DFT results

formula & case & method & remark & C_Q(⁶⁷Zn) [MHz] \\
\hline
amorphous InGaZnO4 & Zn atom (bonded to 4 O; 3.83 Å from the defect) at an O vacancy holding one H (charge +1; as H on metal; the missing O was bonded to 1 In and 2 Zn; nearest metals Zn at 2.0 Å, In at 2.1 Å, Zn at 2.3 Å, Ga at 2.8 Å and Ga at 3.0 Å) & LAK on r²SCAN geometries & such values missed their lab check; a learned potential made the glass & 23.6 \\